intermetallic Ca$_2$Ag$_2$In (P4/mbm) | r²SCAN | distance between nearest silver atoms 2.76 angstrom | d$_{NN}$(Ca–Ag) 3.00 angstrom | d$_{NN}$(Ag–In) 3.11 angstrom
C$_8$H$_6$Br$_2$O$_4$ (P2$_1$/c) | r2SCAN+rVV10 | d$_{NN}$(C–H) 1.09 angstrom | d$_{NN}$(C–O) 1.22 angstrom | distance between nearest carbon atoms 1.36 angstrom | d$_{NN}$(C–Br) 1.88 angstrom
intermetallic MnFeIr$_2$ (P4/mmm) | r²SCAN | d$_{NN}$(Fe–Ir) 2.64 angstrom | d$_{NN}$(Mn–Ir) 2.64 angstrom
hafnium zirconium niobium nitride (Hf$_2$ZrNbN$_4$) (P2/m) | r²SCAN | d$_{NN}$(Hf–N) 2.21 angstrom | d$_{NN}$(Zr–N) 2.29 angstrom | d$_{NN}$(Nb–N) 2.30 angstrom
strontium palladium silicide (Sr$_3$Pd$_3$Si$_2$) (Pnma) | r²SCAN | d$_{NN}$(Pd–Si) 2.45 angstrom | d$_{NN}$(Sr–Pd) 2.91 angstrom
zinc aluminum telluride (ZnAl$_2$Te$_4$) (Fd$\bar{3}$m) | r2SCAN+rVV10 | d$_{NN}$(Zn–Te) 2.65 angstrom | d$_{NN}$(Al–Te) 2.79 angstrom
IrGa (C2/m) | r²SCAN | d$_{NN}$(Ir–Ga) 2.56 angstrom
Rh2AuIn2 (P4/mbm) | r²SCAN | d$_{NN}$(Rh–In) 2.64 angstrom | d$_{NN}$(Rh–Au) 2.88 angstrom
ordered Sr$_{0.5}$Ca$_{1.5}$Cu (C2/m) | r²SCAN | distance between nearest copper atoms 2.47 angstrom | d$_{NN}$(Ca–Cu) 2.94 angstrom | d$_{NN}$(Sr–Cu) 3.14 angstrom
Rb$_2$NbBr$_2$Cl$_4$ (I4/mmm) | r2SCAN+rVV10 | d$_{NN}$(Nb–Cl) 2.41 angstrom | d$_{NN}$(Nb–Br) 2.60 angstrom | d$_{NN}$(Rb–Br) 3.55 angstrom
Sr(ClO$_3$)$_2$ (Fdd2) | r²SCAN | d$_{NN}$(Cl–O) 1.47 angstrom | d$_{NN}$(Sr–O) 2.57 angstrom
intermetallic Ba$_2$Ir$_4$Sn$_5$ (Cmcm) | r²SCAN | d$_{NN}$(Ir–Sn) 2.55 angstrom | d$_{NN}$(Ba–Sn) 3.53 angstrom
intermetallic MgVNi$_2$ (P4/mmm) | r²SCAN | d$_{NN}$(V–Ni) 2.43 angstrom | d$_{NN}$(Mg–Ni) 2.76 angstrom
Mg2Al7 (P-31m) | r²SCAN | distance between nearest aluminum atoms 2.81 angstrom | d$_{NN}$(Mg–Al) 2.90 angstrom | distance between nearest magnesium atoms 2.90 angstrom
manganese platinum antimonide (MnPtSb$_6$) (C2/m) | r2SCAN+rVV10 | d$_{NN}$(Mn–Sb) 2.65 angstrom | d$_{NN}$(Pt–Sb) 2.68 angstrom
C14H10Cl4Fe2N8 (P21/c) | r2SCAN+rVV10 | d$_{NN}$(N–H) 1.03 angstrom | d$_{NN}$(C–H) 1.08 angstrom | d$_{NN}$(C–N) 1.32 angstrom | d$_{NN}$(H–Cl) 1.98 angstrom | d$_{NN}$(Fe–N) 2.11 angstrom | d$_{NN}$(Fe–Cl) 2.39 angstrom